Calculated properties

Crystal & Space group & Method & Result \\
\hline
Ba4Mn3O10 & Cmce & r2SCAN+U & computed min. direct gap 2.45 eV \\
NaBaAs & P4/nmm & r2SCAN+rVV10 & computed min. direct gap 0.82 eV \\
rhombohedral Rb$_{2}$K$_{4}$SbP & R$\bar{3}$m & DFT-HSE06 & computed min. direct gap 1.60 eV \\
tetragonal RbNaPbTe$_{2}$ & I$\bar{4}$m2 & HSEsol & computed min. direct gap 1.19 eV; D$_{calc}$ 4.88 g/cm³; energy above the lowest-energy combination of other phases 99 meV atom⁻¹ \\
rhombohedral BeSiF$_{6}$ & R$\bar{3}$ & DFT-HSE06 & computed min. direct gap 10.92 eV; D$_{calc}$ 3.31 g/cm³; energy above the lowest-energy combination of other phases 155 meV atom⁻¹ \\
RbGd3O4F2 & P21/m & DFT-HSE06 & computed min. direct gap 4.93 eV; D$_{calc}$ 6.73 g/cm³ \\
Li2TiF6 & P42/mnm & r2SCAN+U & computed min. direct gap 5.22 eV \\
rhombohedral Bi$_{2}$HgTe$_{3}$ & R$\bar{3}$m & r2SCAN+rVV10 & computed min. direct gap 0.28 eV \\
monoclinic Hg$_{2}$WO$_{4}$ (mercurous tungstate) & P2/c & DFT-HSE06 & computed min. direct gap 3.48 eV \\
trigonal AgFePdF$_{6}$ & P312 & r2SCAN+U & computed min. direct gap 1.72 eV \\
monoclinic W$_{3}$Te$_{2}$SeS$_{3}$ & Cm & DFT-HSE06 & computed min. direct gap 1.44 eV \\
orthorhombic Fe$_{5}$Se$_{6}$ & Pmm2 & DFT-HSE06 & computed min. direct gap 1.05 eV \\